{"formula": "O on N's site beside O on N's site in free-standing monolayer h-BN", "xc": "rev-vdW-DF2", "q at EF = E_VBM + Eg/2 [e]": 0.00}
{"formula": "substitutional Ni on the W site next to S vacancy in freestanding 2H-WS2 monolayer", "xc": "dielectric-dependent range-separated hybrid r2SCAN", "remark": "a charge is only barely stable", "q at EF = E_VBM + Eg/2 [e]": 0.00, "most positive thermodynamically stable charge [e]": 1, "stable charge state, min. [e]": -2}
{"formula": "Hf_Mo–H_ad complex in free-standing monolayer 2H-MoTe2", "xc": "rev-vdW-DF2", "q at EF = E_VBM + Eg/2 [e]": -1}
{"formula": "Nb_W+O_Se complex, two substituents on neighbouring sites, in isolated free-standing monolayer 2H-WSe2", "xc": "rev-vdW-DF2", "q at EF = E_VBM + Eg/2 [e]": -1}